Calculated properties

When the Sn-Y pair (Sn(Hf)–Y(Hf)) in baddeleyite-type HfO2 (charge 0, spin 1/2, about C1 symmetry, nucleus: Hf with 7 O at 2.00 to 2.32 Å, 2.16 Å from the atom with the most spin) is calculated with DD-PBE0 on HSE06 geometries, the net spin on the atom (in its Voronoi cell) is -0.015 electrons.
We ran r2SCAN on HSE06 geometries on the Se-Sn pair (Se(Si)–Sn(Si)) in diamond cubic Si in Fd-3m (charge +1, spin 1/2, about C3v symmetry, nucleus: Si with 4 Si at 2.35 to 2.36 Å, 3.7 Å from the atom with the most spin, mean of 6 alike) (remark: probably depends on the cell's size) and found that its net spin on the atom (in its Voronoi cell) is 0.012 electrons.
When a Ni-for-Ti substitution in rutile TiO2 in P42/mnm (charge +1, spin 1/2, about C1 symmetry, nucleus: Ni with 6 O at 1.85 to 1.89 Å, part of the defect, 1.85 Å from the atom with the most spin) is calculated with HSE06 (remark: this charge is never the stable one; the ground state is unsure), the net spin on the atom (in its Voronoi cell) is -0.025 electrons, the net s spin on the atom (in its PAW sphere) is -0.003 electrons, the net p spin on the atom (in its PAW sphere) is -0.005 electrons and the net d spin on the atom (in its PAW sphere) is -0.020 electrons.
When the Ti interstitial in Ge-I (at the measured lattice, charge +1, spin 3/2, about Td symmetry, nucleus: Ge with 4 Ge at 2.45 Å, 6.19 Å from the atom with the most spin, mean of 12 alike) is calculated with DD-PBE0 on HSE06 geometries, the net spin on the atom (in its Voronoi cell) is 0.005 electrons.
We ran PBEsol on HSE06 geometries on the Hf-P pair (Hf(Si)–P(Si)) in beta-Si3N4 in P63/m (charge 0, spin 1/2, about C1 symmetry, nucleus: P with 4 N at 1.57 to 1.67 Å, part of the defect, 3.07 Å from the atom with the most spin) (remark: this charge is never the stable one) and found that its net spin on the atom (in its Voronoi cell) is 0.026 electrons.
When Be on Al's site next to a vacancy of Al in wurtzite AlN in P63mc (charge -1, spin 3/2, about Cs symmetry, nucleus: Al with 4 N at 1.87 to 1.89 Å, 5.02 Å from the atom with the most spin) is calculated with PBEsol on HSE06 geometries (remark: a state with opposed spins is lower; the ground state is unsure), the net spin on the atom (in its Voronoi cell) is 0.005 electrons.
When Mg on Si's site next to P on Si's site in 4H-SiC in P63mc (4H polytype, charge +1, spin 1, on the quasi-cubic site of Si and the quasi-cubic site of Si, about C1 symmetry, nucleus: Si with 4 C at 1.85 to 1.88 Å, 1.85 Å from the atom with the most spin) is calculated with PBEsol on HSE06 geometries, the net spin on the atom (in its Voronoi cell) is 0.008 electrons.
We ran HSE06 on the Te-vacancy pair (Te(P)–Va(Ga)) in cubic GaP (charge +1, spin 3/2, about C3v symmetry, nucleus: P with 4 Ga at 2.35 to 2.38 Å, 6.68 Å from the atom with the most spin, mean of 3 alike) (remark: the ground state is unsure) and found that its net spin on the atom (in its Voronoi cell) is 0.012 electrons, its net s spin on the atom (in its PAW sphere) is 0.001 electrons and its net p spin on the atom (in its PAW sphere) is 0.007 electrons.